Calculated properties

When Ga13C2(0001) surface (#166) (t_film = 11.9 Å) is calculated with DFT (PBEsol), the density of states within about 0.2 eV of the Fermi energy is 0.243 states/eV per atom.
When MgSnN2(11-20) surface (#156) (t_film = 3.4 Å) is calculated with DFT (PBEsol), the VBM depth below vacuum is 5.59 eV.
When a free-standing 2D crystal of Ge2PBr (#31) (N = 2 layers) is calculated with vdW-DF-cx, the EA is 4.24 eV.
We ran r2SCAN+rVV10 on a neutral Ge-on-Si antisite in GeSi2C2Sn (I-4m2) (30-atom cell, from the pure elements) (remark: doubtful: it includes the strain energy of another functional's geometry) and found that its defect formation enthalpy ΔHf is 0.47 eV.
When the (100) surface of anhydrite (CaSO4) (Cmcm) (3.5 Å film) is calculated with r2SCAN meta-GGA, the EA is 1.58 eV.
When Ca2SbCl (#156) is calculated with PET-OMAD-S (machine-learned potential), the mean atomic volume is 32.8 Å³/atom.
When the (11-20) surface of AlB2-type ScB2 (P6/mmm) (10.9 Å film) is calculated with DFT-LDA, the density of states within about 0.2 eV of the Fermi energy is 0.385 states/eV per atom.
We ran DFT (PBEsol) on Cd4MnS5 (#8) and found that its computed E_LUMO − E_HOMO is 0.071 eV.
We ran DFT (PBE) on Cl substituting for S in Zn2SSe (P63mc) (1 in 8) and found that its a-axis length is 3.989 angstrom, its unit-cell edge length c is 13.05 angstrom, its average bond length at the dopant site (4 nearest neighbors) is 2.616 angstrom and its volumetric strain based on volume per atom is 2.629 %.
We ran DFT (PBE) on a (100)-cut slab of AgAl3 (~10 Å thick ({111} of the parent cubic lattice), outermost Al replaced by In) and found that its computed electronic band gap is 0.00 eV.
When Sb substituting for Sn in Si3Ge2Sn (P3m1) (1 in 4) is calculated with r2SCAN meta-GGA, the a-axis length is 4.043 angstrom, the unit-cell edge length c is 9.857 angstrom, the average bond length at the dopant site (4 nearest neighbors) is 2.608 angstrom and the volumetric strain based on volume per atom is 0.226 %.
When Sn substituting for Al (next to 2 Co and 6 Ru) in RuCoAl2 (R-3m) (25% Sn) is calculated with r2SCAN meta-GGA, the density of states within about 0.4 eV of the Fermi energy is 0.237 states/eV per atom.
When Fe2PtNi (Pmmm) is calculated with EAM (force field), the mean atomic volume is 11.8 Å³/atom.
When Hf4TiCrC2N4 (#38) is calculated with r2SCAN meta-GGA (remark: doubtful), the magnetic moment is 0.22 μB per atom.
When the (110) surface of Hf6C5 (C2/m) (4.7 Å film) is calculated with PET-MAD-S 1.6 (machine-learned potential), the specific surface energy is 2.95 J m⁻².
When Pb substituting for Ba (site 1 of 2) in Ba3ZrRu2O9 (P63/mmc) (1 in 6) is calculated with DFT (PBE), the a-axis length is 5.822 angstrom, the unit-cell edge length c is 14.45 angstrom, the average bond length at the dopant site (12 nearest neighbors) is 2.936 angstrom and the volumetric strain based on volume per atom is -0.195 %.